Simulation summary

Calculations on the (100) surface of PdAg2F5 in C2/c (10.0 Å film) with GAM (remark: doubtful: it includes the strain energy of another functional's geometry) yield an E$_{surf}$ of 0.17 J m⁻².
Calculations on the Co1 Ni1 Ru1 (010) surface in Pmm2 (8.9 Å thin film) with vdW-DF-cx (remark: doubtful: it includes the strain energy of another functional's geometry) yield an E$_{surf}$ of 3.30 J m⁻².
Calculations on the Ba2 Bi2 In2 P1 (010) surface in C2/m (4.3 Å thin film) with HISS (remark: doubtful: it includes the strain energy of another functional's geometry) yield an E$_{surf}$ of 0.50 J m⁻².
With GGA-PBEsol, we obtain for the Bi1 Pt2 Y2 (100) surface in P4/mbm (15.8 Å thin film) an E$_{surf}$ of 1.31 J m⁻².
Calculations on the Sc1 V2 (100) surface in I4/mmm (7.9 Å thin film) with GGA-PBEsol yield an E$_{surf}$ of 2.14 J m⁻².
Calculations on the In1 Pd1 Pt1 Sc1 (110) surface in F$\bar{4}$3m (9.2 Å thin film) with TM (remark: doubtful: it includes the strain energy of another functional's geometry) yield an E$_{surf}$ of 1.50 J m⁻².
Calculations on the Co3 Ni2 Pt4 (001) surface in C2/m (15.0 Å thin film) with r²SCAN yield an E$_{surf}$ of 2.28 J m⁻².
Calculations on the Ca1 H4 Pt1 (100) surface in Immm (3.9 Å thin film) with r²SCAN yield an E$_{surf}$ of 0.44 J m⁻².
With GGA-PBEsol, we obtain for the P1 Pd2 (110) surface in Cmc2$_1$ (7.9 Å thin film) (remark: doubtful: the cells may differ in a second way, such as a distortion that only some of them made, so their differences needn't come from the stated change) an E$_{surf}$ of 1.31 J m⁻².
With GGA-PBEsol, we obtain for the Ba1 In1 Rh2 (11$\bar{2}$0) surface in R$\bar{3}$m (9.2 Å thin film) an E$_{surf}$ of 1.06 J m⁻².
With r²SCAN, we obtain for the (110) surface of Mg2AuSn in P4/mmm (9.2 Å film) an E$_{surf}$ of 0.69 J m⁻².
With HSEsol, we obtain for the Ir1 Pt2 Sn4 (11$\bar{2}$0) surface in R$\bar{3}$m (10.6 Å thin film) (remark: doubtful: it includes the strain energy of another functional's geometry) an E$_{surf}$ of 1.27 J m⁻².